Calculated properties

gaseous BMe(NMe3) (name: methyl(trimethylamine)boron) was studied in binary-encounter-Bethe (BEB) theory on G0W0 levels//ωB97X-D3(BJ) (remark: not checked against measurements), where its total ionization cross section at an incident electron energy of 8 eV equals 1.18 Å², its total ionization cross section at an incident electron energy of 10 eV equals 2.12 Å², its total ionization cross section at an incident electron energy of 12 eV equals 2.92 Å², its total ionization cross section at an incident electron energy of 15 eV equals 4.41 Å², its total ionization cross section at an incident electron energy of 20 eV equals 8.08 Å² and its total ionization cross section at an incident electron energy of 30 eV equals 13.4 Å².